DFT results

CuNi5Co4 (Cm); r²SCAN; density of states N(E) averaged over approximately EF ± 0.4 eV 0.940 states/eV per atom; near-EF spin polarization -69.01 %; maximum atom-resolved spin moment 1.986 μ_B
ZnAuPd2 (P4/mmm), neutral Pd_Zn center, simulation box of 32 atoms; BEEF-vdW; density of states N(E) averaged over approximately EF ± 0.4 eV 0.321 states/eV per atom
SnSc4C2Sb (P-6m2); r²SCAN; density of states N(E) averaged over approximately EF ± 0.4 eV 0.306 states/eV per atom
Mg2Pt5Sb (Pbam), neutral Mg vacancy, 32-atom cell; r²SCAN; density of states N(E) averaged over approximately EF ± 0.4 eV 0.304 states/eV per atom
Au5Ag6Cu (Immm), neutral Au vacancy (site 3 of 3), 36-atom cell; GGA-PBEsol; density of states N(E) averaged over approximately EF ± 0.4 eV 0.273 states/eV per atom
Ti2NbMoSe8 (P1); GFN1-xTB (tight binding); density of states N(E) averaged over approximately EF ± 0.4 eV 0.943 states/eV per atom
Pb2CdSnTe4 (P4mm), Cl substituting for Te (next to 1 Cd, 1 Pb and 4 Sn), 1 in 16; r²SCAN; density of states N(E) averaged over approximately EF ± 0.4 eV 0.131 states/eV per atom
Al2CoRu (Pmm2), neutral v_Al center (next to 6 Al, 2 Co and 6 Ru), simulation box of 24 atoms; GGA-PBEsol; density of states N(E) averaged over approximately EF ± 0.4 eV 0.815 states/eV per atom